With r²SCAN, we obtain for YCu$_2$As$_2$ (I4/mmm) a density of 6.96 g/cm³, an energy above competing phases of 125 meV/atom, a cohesive energy of 4.15 eV/atom and a states at Fermi level of 0.28 per eV per atom.
With r²SCAN, we obtain for γ-ZrH a density of 5.84 g/cm³, an energy above competing phases of -11 meV/atom, a cohesive energy of 4.50 eV/atom and a states at Fermi level of 0.43 per eV per atom.
Calculations on ZnMnSe$_2$ (P-4m2) with GGA-PBEsol yield a density of 5.09 g/cm³. Measurements on Zn0.5Mn0.5Se (alloy, wurtzite, P63mc) find a density of 4.7869 g/cm³ (X-ray density, X-ray diffraction).
With GGA-PBE, we obtain for BeTe (F-43m) a density of 4.99 g/cm³, an energy above competing phases of -362 meV/atom and a cohesive energy of 3.44 eV/atom. Measurements on it find a density of 5.09 g/cm³ (zincblende, calculated density) and a cohesive energy of 661 kJ/mol (heats of formation).
Calculations on Cs$_2$H$_{17}$ (P3) with r²SCAN yield a density of 1.64 g/cm³, an energy above competing phases of 22 meV/atom and a cohesive energy of 2.19 eV/atom.
With r2SCAN+rVV10, we obtain for Fe2SeS3 (Pc) a density of 5.63 g/cm³, an energy above competing phases of 25 meV/atom and a cohesive energy of 4.12 eV/atom.
With r²SCAN, we obtain for Na$_4$SrSeI$_4$ (I4/mmm) a density of 3.87 g/cm³, an energy above competing phases of 28 meV/atom and a cohesive energy of 3.00 eV/atom.
With r²SCAN, we obtain for ZnCN$_2$ (Fdd2) a density of 3.35 g/cm³, an energy above competing phases of 35 meV/atom and a cohesive energy of 4.78 eV/atom.
Calculations on Mg$_2$GeTeBr$_4$ (P3m1) with r2SCAN+rVV10 yield a density of 4.20 g/cm³, an energy above competing phases of 32 meV/atom and a cohesive energy of 3.28 eV/atom.
Calculations on Bi2NiMnO6 (R3) with r2SCAN+U yield a density of 8.80 g/cm³ and an energy above competing phases of 17 meV/atom.
Calculations on TmScS$_3$ (Pnma) with GGA-PBE yield a density of 4.90 g/cm³ and an energy above competing phases of 29 meV/atom.
Calculations on NaCl-type YAs with r²SCAN yield a density of 5.51 g/cm³, an energy above competing phases of -293 meV/atom, a cohesive energy of 5.32 eV/atom and a states at Fermi level of 0.08 per eV per atom. In the lab, it shows a density of 5.59 g/cm³ (298 K) and a cohesive energy of 1043 kJ/mol, or 5.405 eV per atom (heats of formation).
Calculations on Y2RuZn3 (Cmcm) with r²SCAN yield a density of 7.25 g/cm³, a cohesive energy of 3.57 eV/atom and a states at Fermi level of 0.618 per eV per atom.
Calculations on Gd$_3$(OH)$_3$S$_3$·H$_2$O (Cm) with r2SCAN+rVV10 yield a density of 5.10 g/cm³, an energy above competing phases of 28 meV/atom and a cohesive energy of 5.01 eV/atom.
With r2SCAN+U, we obtain for 2H-AgFeO$_2$ a density of 6.50 g/cm³ and an energy above competing phases of -29 meV/atom. Experiment gives AgFeO2 (delafossite, R-3m) a density of 6.39 g/cm³ (single crystal, Berman balance in toluene).
With GGA-PBE, we obtain for LuTaO$_4$ (Cmcm) a density of 7.19 g/cm³, an energy above competing phases of 127 meV/atom and a cohesive energy of 7.22 eV/atom. Experimentally, LuTaO4 (phase not stated) has a density of 9.75 g/cm³.